Simulation summary

At the PBEsol level, the (110) surface of β-LiPb [Pm-3m] (7.6 Å film) (remark: doubtful: it includes the strain energy of another functional's geometry) shows a surface energy of 0.57 J/m².

According to HSEsol, ZnSc2O4 [Fd-3m] has a computed band gap of 4.71 eV.

According to rev-vdW-DF2, a nanosheet of Hf3 S6 Se2 Sn1 has an electron affinity of 6.31 eV.

At the PBE level, the (010) face of Ge1 O4 Zr1 [P21/m] (5.6 Å thick film) shows an ionization potential of 6.95 eV.

At the PBEsol level, a neutral Cd vacancy (site 6 of 6) in Cd6SSe5 [P3m1] (36-atom cell, from the pure elements) shows a defect formation energy of 3.36 eV.

At the r2SCAN level, the (001) face of pyrite-type platinum diantimonide [Pa-3] (6.5 Å thick film) (remark: doubtful: it includes the strain energy of another functional's geometry) shows a surface energy of 0.81 J/m².

According to PBEsol, the (110) face of indium phosphide (4.2 Å thick film) has a computed smallest direct gap of 1.851 eV. In experiments on bulk InP (sphalerite, F-43m), the band gap is 1.35 eV (at Γ).

According to LDA, O substituting for N in wurtzite InN [P63mc] (1 in 18) has a substitution energy of -2.51 eV.